Calculated properties

Fm-3m La(111) on I41/amd ThSiO4(100) | r2SCAN+rVV10 with HSE06 band edges (remark: this method failed a lab check: a barrier's change between two metals on one substrate) | n-type Schottky barrier height 1.38 eV | p-type Schottky barrier height 5.42 eV
F-43m ZnS(111)A on I41/amd CaCrO4(100) | r2SCAN+rVV10 | W_sep 0.61 J m⁻² | d_min (film–substrate) 2.04 Å | interface dipole -0.32 eV
Cu₃Ge(001) [Pmmn] deposited on TiRe(100) [Pm3̄m] | r2SCAN+rVV10 | W_sep 4.12 J m⁻² | d_min (film–substrate) 2.47 Å | work function of Cu₃Ge minus that of TiRe -0.12 eV
NdGa₂(101̄2) [P6/mmm]/SrSe(100) [Fm3̄m] contact | r2SCAN+rVV10 with HSE06 band edges (remark: this method failed a lab check: a barrier's change between two metals on one substrate; 4f levels left out) | n-type Schottky barrier height 0.89 eV | p-type Schottky barrier height 2.05 eV
SiGe (43.75% Ge)/SiSn (9.375% Sn) interface, pseudomorphic on Si₀.₅Ge₀.₅(110) | HSE06 + spin-orbit coupling | conduction band step from Si₀.₅₆₂₅Ge₀.₄₃₇₅ to Si₀.₉₀₆₂₅Sn₀.₀₉₃₇₅ -0.212 eV | valence band step from Si₀.₉₀₆₂₅Sn₀.₀₉₃₇₅ to Si₀.₅₆₂₅Ge₀.₄₃₇₅ 0.070 eV | calculated E_g(Si₀.₅₆₂₅Ge₀.₄₃₇₅) 1.005 eV | calculated E_g(Si₀.₉₀₆₂₅Sn₀.₀₉₃₇₅) 0.863 eV
crystalline MoC on an Al₂O₃ substrate, with 7 interfacial O atoms per nm² | r2SCAN (remark: a learned potential made the glass; this method failed its lab check) | effective work function 5.162 eV
Mo₀.₂₅W₀.₇₅Te₂/HfS₂ heterobilayer | r2SCAN+rVV10 with HSE06 band edges (remark: unreliable, as it has next to no gap) | conduction band step from HfS₂ to Mo₀.₂₅W₀.₇₅Te₂ 1.150 eV
crystalline MoC on an Al₂O₃ substrate | r2SCAN with HSE06 band edges (remark: a learned potential made the glass; doubtful) | p-type Schottky barrier height 4.015 eV
Al₀.₆₂₅Ga₀.₃₇₅As₀.₁₂₅Sb₀.₈₇₅/AlGaSb (50% Al) interface, pseudomorphic on AlAs₀.₁₈₇₅Sb₀.₈₁₂₅(110) | HSE06 + spin-orbit coupling | conduction band step from Al₀.₆₂₅Ga₀.₃₇₅As₀.₁₂₅Sb₀.₈₇₅ to Al₀.₅Ga₀.₅Sb -0.079 eV | valence band step from Al₀.₅Ga₀.₅Sb to Al₀.₆₂₅Ga₀.₃₇₅As₀.₁₂₅Sb₀.₈₇₅ -0.159 eV | calculated E_g(Al₀.₆₂₅Ga₀.₃₇₅As₀.₁₂₅Sb₀.₈₇₅) 1.334 eV | calculated E_g(Al₀.₅Ga₀.₅Sb) 1.095 eV
TlCl(110) [Pm3̄m] deposited on KrF₂(101) [I4/mmm] | r2SCAN+rVV10 | W_sep 1.89 J m⁻² | d_min (film–substrate) 2.02 Å | interface dipole -1.04 eV
NiSi on Si(001), with segregated Sr | r2SCAN with HSE06 band edges (remark: this method failed its lab check) | n-type Schottky barrier height 0.39 eV | p-type Schottky barrier height 0.73 eV
LaAlO₃(110) [Pm3̄m] deposited on TaC(100) [Fm3̄m] | r2SCAN+rVV10 (remark: this method missed its lab check) | static ε_zz of the film (z along the normal) 29.6
InSe(0001) [P6₃/mmc] deposited on AlInP₂(100) [P4̄m2] [zincblende (110)] | r2SCAN+rVV10 | W_sep 0.21 J m⁻² | d_min (film–substrate) 3.38 Å | interface dipole -0.06 eV
RuGe(100) [P2₁3] deposited on HgCdO₂(111̄) [C2/m] | r2SCAN+rVV10 | W_sep 1.36 J m⁻² | d_min (film–substrate) 1.83 Å | interface dipole 0.16 eV
Ti₃SiC₂(0001) contact to 4H-SiC(0001) with interstitial H at the interface, 3.05×10¹⁴ cm⁻² | r2SCAN (remark: a nearly equal site gives another shift; an idealized interface; this method failed its lab check on Si and Ge) | ΔSBH for electrons (doped − undoped) -0.25 eV
IrRh on an Al₂O₃ substrate | r2SCAN with HSE06 band edges (remark: a learned potential made the glass; doubtful) | p-type Schottky barrier height 3.469 eV
GeS(100) [Pnma] deposited on BaPdS₂(010) [Cmcm] | r2SCAN+rVV10 | W_sep 0.53 J m⁻² | d_min (film–substrate) 3.18 Å | interface dipole 0.78 eV
Cu₂GeTe₃(010) [Imm2] deposited on Ag₃PO₄(110) [P4̄3n] | r2SCAN+rVV10 (remark: this method failed a lab check: work of separation) | W_sep 0.83 J m⁻²
TiAl on SiGe(110) | r2SCAN | specific interfacial energy 0.43 J m⁻²
P63/mmc Be(10-11) on C2/m CuNbO3(110) | r2SCAN+rVV10 | d_min (film–substrate) 1.56 Å | interface dipole 0.28 eV
Pd₂B on GaN(101̄0) | r2SCAN | specific interfacial energy 1.03 J m⁻²
crystalline HfTiN2 on amorphous ZrO2 | r2SCAN with HSE06 band edges (remark: a learned potential made the glass; doubtful) | p-type Schottky barrier height 4.373 eV
LaCuO₃(112̄0) [R3̄c] deposited on Gd₂Sn₂O₇(110) [Fd3̄m] | r2SCAN+rVV10 (remark: this method failed a lab check: work of separation) | W_sep 1.04 J m⁻²
TiW(100) [Fd3̄m] [bcc (100)] deposited on Pd₂B(010) [Pnnm] | r2SCAN+rVV10 | W_sep 3.87 J m⁻² | d_min (film–substrate) 2.28 Å | work function of TiW minus that of Pd₂B -0.68 eV